DFT results

Calculations on the (10-11) surface plane of Li2Sr2Ni15 intermetallic [R-3m, No. 166] with the study of adsorption in HSE06 (starting from r²SCAN's structures) yield a DFT-HSE06 adsorption energy of atomic hydrogen of -0.77 eV, a CO adsorption energy (HSE06) of -1.727 eV and a HSE06 adsorption energy of H relative to that of CO of 0.96 eV. Calculations on a neutral O vacancy in SmAlO3 [Pnma] with r2SCAN meta-GGA (remark: 4f moments left out) yield a net moment change per monovacancy (ΔM_vac) of 0.00 Bohr magnetons. Calculations on the (100) surface plane of rock-salt CTi [Fm-3m, No. 225] with r2SCAN meta-GGA yield an Ead (intact NH3, r2SCAN) of -0.72 eV. With band alignment (HSE06, as a correction to r²SCAN), we obtain for the (0001) surface plane of BiGaO6Te [P312, No. 149] (atoms: as cut, against: SiC) a HSE06 electron injection barrier from cubic SiC of 3.87 eV, a HSE06 VBO for holes coming from cubic SiC of -2.46 eV and a limiting injection barrier from cubic SiC (HSE06) of -2.46 eV. Calculations on an interstitial zinc atom (Zn_i) in CHf4N [I4_1md, No. 109] with r2SCAN meta-GGA yield an interstitial zinc binding energy of -2.65 eV, an insertion voltage for a single Zn atom of -1.32 V, a volume occupied by a single inserted Zn atom of 10.7 Å3 and a net spin moment change of the simulation cell after inserting one zinc atom of 0.00 Bohr magnetons. With RPBE, we obtain for scandium palladium silicide (ScPdSi) [Pnma, No. 62] a ΔE_H (RPBE) of -0.34 eV, a ΔE_S (RPBE) of -2.048 eV and a hydrogen adsorption energy minus sulfur adsorption energy calculated with the RPBE functional of 1.71 eV. Calculations on the (310) surface of Ag2CdSiSe2S2 [C2] with r2SCAN meta-GGA yield a surface energy γ of 0.4 J m⁻². With r2SCAN meta-GGA, we obtain for the (101) surface plane of AsSSc [P4/nmm, No. 129] a surface energy γ of 0.6 J m⁻². With r²SCAN+rVV10, we obtain for a neutral Se vacancy in Ge2Sb2Se5 [P-3m1] a net moment change per monovacancy (ΔM_vac) of 0.00 Bohr magnetons. With r2SCAN meta-GGA, we obtain for the (100) surface of La3Co2Ga3 [C2/m] (no spin) a surface energy γ of 0.7 J m⁻². Calculations on molybdenum manganese boride (Mo3Mn3B4) [Amm2, No. 38] with r2SCAN meta-GGA (remark: the magnetic order is undecided) yield a maximum local magnetic moment of 2.48 Bohr magnetons, a magnetic polarization J of 0.00 T, a spin polarization ratio at the Fermi energy (absolute value) of 0.00 % and an energy of the lowest non-ferromagnetic order relative to the ferromagnetic state of -1 meV per magnetic atom. With r²SCAN+rVV10, we obtain for praseodymium vanadium oxide (PrVO3) [Pnma, No. 62] (remark: 4f moments left out) a net magnetization of 0.0 μB per atom. Calculations on tantalum palladium telluride (Ta3Pd3Te14) [P2_1/m, No. 11] with r²SCAN+rVV10 yield a K0 of 36 GPa. Calculations on the (11-20) surface plane of niobium sulfide (Nb3S4) [P6_3/m, No. 176] with r2SCAN meta-GGA yield a workfunction of 4.7 eV. With r²SCAN+U+rVV10, we obtain for FeMoO4Cl [P4/nmm] an equilibrium crystal shape (ECS) elongation of 1, an equilibrium morphology flatness of 1.47, a largest {hkl} Wulff area fraction of 31 %, an area-averaged γ of the equilibrium crystal shape (ECS) of 0.43 J m⁻², a ΔEf (5 nm particle) of -1.617 eV/atom and an equilibrium crystal shape (ECS) sphericity Ψ of 0.90. With r2SCAN meta-GGA, we obtain for manganese nickel germanide (Mn2Ni5Ge) [P4/mmm, No. 123] a G-modulus of 81 GPa and a Young's modulus (Y) of 210 GPa. Calculations on cesium strontium bromide (Cs4SrBr6) [R-3c, No. 167] with r²SCAN+rVV10 yield a density ρ of 3.92 g/cm^3, a formation energy ΔEcp relative to the most competing phases of 11 meV/atom and a cohesion energy of 3.43 eV/atom. Calculations on lead tin telluride (PbSn4Te5) [I4/mmm, No. 139] with G0W0 from r²SCAN yield a bandgap calculated with G0W0 of 0.43 eV. With r²SCAN+rVV10, we obtain for scandium tin oxide (ScSnO2) [R-3m, No. 166] an E_form of -2.7 eV/atom. Calculations on CrO7P2 [P2_1, No. 4] with r²SCAN+U+rVV10 yield a K0 of 69 GPa. With r2SCAN meta-GGA, we obtain for the (11-20) surface plane of C14 Mn2Nb a surface energy γ of 2.2 J m⁻². Calculations on the (111) surface of Ti3Hg3O [Fd-3m] with r²SCAN+rVV10 yield a surface energy γ of 0.8 J m⁻². Calculations on MoZnAl2 intermetallic [I4/mmm, No. 139] with r2SCAN meta-GGA yield a K0 of 154 GPa. With r2SCAN meta-GGA, we obtain for the (001) surface plane of hafnium cobalt boride (HfCo2B2) [I4/mmm, No. 139] a r²SCAN ΔE_ads(O) of -2.09 eV.